LaPtSi2 [No. 71] / DFT-r2SCAN / net magnetic moment μ 0.00 μ_B/atom
BeP2O4F4 [No. 9] / r²SCAN+rVV10 / net magnetic moment μ 0.00 μ_B/atom
Sr2La6O11 [No. 12] / DFT-r2SCAN / net magnetic moment μ 0.00 μ_B/atom
MoCoGa8 [Pm-3m] / DFT-r2SCAN / net magnetic moment μ 0.00 μ_B/atom
CsCl-type LiAg [Pm-3m] / DFT-PBE / net magnetic moment μ 0.00 μ_B/atom
Bi2Se3 [C2/m] / r²SCAN+D4 / net magnetic moment μ 0.00 μ_B/atom
MgNiCo3O8 [No. 160] / r²SCAN+U (remark: the magnetic order is undecided) / net magnetic moment μ 0.00 μ_B/atom
Li2SrIr2O7 [I4/mmm] / DFT-r2SCAN (remark: the magnetic order is undecided) / net magnetic moment μ 0.33 μ_B/atom
wurtzite LiBr [No. 186] / r²SCAN+D4 / net magnetic moment μ 0.00 μ_B/atom
orthorhombic CsSrCl3 [No. 62] / DFT-r2SCAN / net magnetic moment μ 0.00 μ_B/atom
LiIr2Sn [Fm-3m] / DFT-r2SCAN / net magnetic moment μ 0.00 μ_B/atom
PdPtAu [P4mm] / DFT-PBE / net magnetic moment μ 0.00 μ_B/atom
Hf2MnB2 [No. 127] / DFT-r2SCAN / net magnetic moment μ 0.00 μ_B/atom
Mn2(OH)3Br [No. 166] / DFT-PBE / net magnetic moment μ 0.00 μ_B/atom
NaTaO3 [Fd-3m] / r²SCAN+rVV10 / net magnetic moment μ 0.00 μ_B/atom
Cr3FeB2 [F222] / DFT-r2SCAN / net magnetic moment μ 0.38 μ_B/atom
double perovskite Ba2ScTaO6 / DFT-r2SCAN / net magnetic moment μ 0.00 μ_B/atom
YMg2Al [No. 63] / DFT-PBE / net magnetic moment μ 0.00 μ_B/atom
Na2ZnH4 [No. 31] / DFT-r2SCAN / net magnetic moment μ 0.00 μ_B/atom
Na5Al4F17 [No. 71] / DFT-r2SCAN / net magnetic moment μ 0.00 μ_B/atom
MgV3(BO3)2(CO3)2 [No. 2] / DFT-r2SCAN / net magnetic moment μ 0.35 μ_B/atom
SrCdSn [No. 189] / DFT-r2SCAN / net magnetic moment μ 0.00 μ_B/atom
Re2NiP [No. 82] / DFT-r2SCAN / net magnetic moment μ 0.00 μ_B/atom
ordered Ta0.75Nb1.25N3 [No. 6] / DFT-r2SCAN / net magnetic moment μ 0.00 μ_B/atom
KOsO3 [No. 221] / r²SCAN+rVV10 / net magnetic moment μ 0.00 μ_B/atom
Cs2KLiCl4 [No. 122] / r²SCAN+rVV10 / net magnetic moment μ 0.00 μ_B/atom
NbNi6Al [No. 123] / DFT-r2SCAN / net magnetic moment μ 0.00 μ_B/atom
Ni2Au7Ga3 [No. 123] / DFT-r2SCAN / net magnetic moment μ 0.00 μ_B/atom
Li2CuN [No. 191] / r²SCAN+rVV10 / net magnetic moment μ 0.00 μ_B/atom
Cs2LiLaAs2 [Ibam] / DFT-r2SCAN / net magnetic moment μ 0.00 μ_B/atom
NiMn2Cr2O8 [No. 2] / DFT-r2SCAN (remark: the magnetic order is undecided) / net magnetic moment μ 0.00 μ_B/atom
Ti4Nb13 [No. 87] / DFT-PBEsol / net magnetic moment μ 0.00 μ_B/atom